* non-crystalline InGaZnO$_{4}$, Zn atom (bonded to 5 O at 1.95 to 2.37 Å), melt-quench model no. 7, without defects: DFT (r2SCAN) (remark: such values missed their lab check; a learned potential made the glass; the sign means little, as η is near 1) quadrupole coupling C_Q of ⁶⁷Zn 13.4 MHz, field-gradient asymmetry η 0.91